First-principles data

Within r2SCAN+U, NbU3Rb4O12 [Im-3m, #229] is found to have a calculated band gap including spin-orbit coupling of 2.08 eV.
AgPt3La2As4 [P-4m2, #115] was studied in DFT (r2SCAN), where its imaginary part of the dielectric constant due to interband transitions at 0.5 eV equals 41, its imaginary part of the dielectric constant due to interband transitions at 0.75 eV equals 35, its imaginary part of the dielectric constant due to interband transitions at 1 eV equals 30, its imaginary part of the dielectric constant due to interband transitions at 1.25 eV equals 21, its imaginary part of the dielectric constant due to interband transitions at 1.5 eV equals 17 and its imaginary part of the dielectric constant due to interband transitions at 2 eV equals 14.
Cs2Pu3O8(SeO3)2 [P-1] was studied in r2SCAN+U, where its Se 4p orbital occupancy per atom equals 2.1, its occupied Se 4p band centre relative to the VBM equals -4.88 eV, its O 2p orbital occupancy per atom equals 4.5 and its occupied O 2p band centre relative to the VBM equals -2.72 eV.
Within DFT (r2SCAN), ReYNa2N4 [I212121, #24] is found to have a cell volume per atom of 14.4 A^3/atom.
PuBi2Tl3Te6 [C2/m, #12] was studied in r2SCAN+rVV10, where its cell volume per atom equals 35.1 A^3/atom.
Within DFT (r2SCAN), PtNaCsF6 [P312, #149] is found to have a hole effective mass in the ab plane of 22 mₑ and an effective mass of holes in the c direction of 46 mₑ.
Within r2SCAN shifted to the HSE06 gap, Ruddlesden-Popper HfSr2O4 is found to have an ordinary-ray index of refraction at a wavelength of 589 nm of 1.91 and a refractive index nc at 589 nm of 1.95.
TiCu13Sb3S16 [P-43n, #218] was studied in DFT (r2SCAN), where its cell volume per atom equals 18.8 A^3/atom.
Zn2La2O5 [Pnma, #62] was studied in DFT (r2SCAN), where its Zn–O nearest-neighbor distance equals 1.93 Å and its La–O nearest-neighbor distance equals 2.38 Å.
Au2CaGeS4 [I222, #23] was studied in r2SCAN+rVV10, where its occupied S 3p band centre relative to the VBM equals -3.41 eV.
C2H8Li2N10O3 [P-1, #2] was studied in r2SCAN+rVV10, where its bulk-to-shear modulus ratio equals 2.51, its longitudinal wave velocity equals 5.22 km/s, its vt equals 2.67 km/s, its mean acoustic wave velocity equals 2.99 km/s, its θD equals 428 K and its amorphous limit of the lattice thermal conductivity equals 1.4 W m-1 K-1.
Within r2SCAN+rVV10, Ca2GaGeAs [P21/m] is found to have a formation enthalpy of -0.82 eV per atom.
Within r2SCAN+U, Cr3YRa2O8 [P4/mmm, #123] is found to have a real relative permittivity (n² − k²) at 633 nm of 5.6 and an imaginary permittivity ε″ at 633 nm of 0.93.
RuCo2Zr3 [P4/mmm, #123] was studied in DFT (r2SCAN), where its reflectance at 450 nm equals 50 %, its reflectance at 550 nm equals 48 %, its reflectance at 633 nm equals 49 % and its reflectance at 650 nm equals 49 %.
ZnMn2GeO6 [R3] was studied in r2SCAN+U, where its DOS effective mass md* of the conduction band equals 4.0 mₑ, its conduction band effective density of states Nc at 300 K equals 2e+20 cm⁻³, its CB1–CB2 separation within the CBM spin channel equals 0.26 eV, its separation between Ec↑ and Ec↓ equals 1.03 eV, its effective mass of holes equals 1.6 mₑ and its density of states effective mass of holes equals 3.1 mₑ.
Within r2SCAN+U, olivine FeMnSiO4 is found to have an electron band mass of 1.80 mₑ.
Within r2SCAN+rVV10, HgIBr [Cmc21, #36] is found to have an effective hole mass parallel to b of 0.96 mₑ, a hole mass along the a-axis of 1.4 mₑ and an effective mass of holes in the c direction of 9.4 mₑ.
Within DFT (r2SCAN), HfBa4N4 [P-1, #2] is found to have a Vzz(Hf) of -17.5 ×10²¹ V/m², an electric field gradient asymmetry η at the hafnium nucleus of 0.64, a magnitude of the Hf quadrupole coupling constant of 1430 MHz and a Hf NQR frequency ν_NQR (highest line) of 293 MHz.
Ga4Cu2PdY [R-3m, #166] was studied in DFT (r2SCAN), where its Cu–Ga nearest-neighbor distance equals 2.49 Å, its Pd–Ga nearest-neighbor distance equals 2.64 Å and its Y–Ga nearest-neighbor distance equals 2.98 Å.
Within r2SCAN+rVV10, β-MoHg2O4 is found to have a Hg 5d orbital occupancy per atom of 9.9, an occupied Hg 5d band centre relative to the VBM of -5.62 eV, a Mo 4d orbital occupancy per atom of 3.4, an occupied Mo 4d band centre relative to the VBM of -4.82 eV, an O 2p orbital occupancy per atom of 4.8 and an occupied O 2p band centre relative to the VBM of -3.30 eV.
ZnIr4Ca2Si3 [P-4m2, #115] was studied in DFT (r2SCAN), where its plasma frequency ωp equals 3.72 eV, its root-mean-square Fermi velocity equals 5.43 ×10⁵ m/s, its electrical resistivity times electron MFP equals 19.6 ×10⁻¹⁶ Ω m², its minimum unscreened plasma frequency equals 3.13 eV, its ħω_p (max) equals 3.99 eV and its ρ × λ (best axis) equals 16.9 ×10⁻¹⁶ Ω m².
Within DFT (r2SCAN), AlPtMg [P-62m, #189] is found to have a stiffness matrix element C11 of 157 GPa, a stiffness matrix element C12 of 97.1 GPa, a stiffness matrix element C13 of 104 GPa, a stiffness matrix element C33 of 152 GPa and a stiffness matrix element C44 of 59.5 GPa.
Zn2NaBO4 [I-42m, #121] was studied in DFT (r2SCAN), where its Vzz(Na) equals 1.74 ×10²¹ V/m², its electric field gradient asymmetry η at the sodium nucleus equals 0.00, its magnitude of the Na quadrupole coupling constant equals 4.37 MHz, its Na NQR frequency ν_NQR (highest line) equals 2.18 MHz, its Vzz(Zn) equals 5.63 ×10²¹ V/m² and its electric field gradient asymmetry η at the zinc nucleus equals 0.00.
GaIr2BaSi [P4/nmm, #129] was studied in DFT (r2SCAN), where its Ir–Si nearest-neighbor distance equals 2.45 Å, its Ir–Ga nearest-neighbor distance equals 2.58 Å and its Ba–Ir nearest-neighbor distance equals 3.23 Å.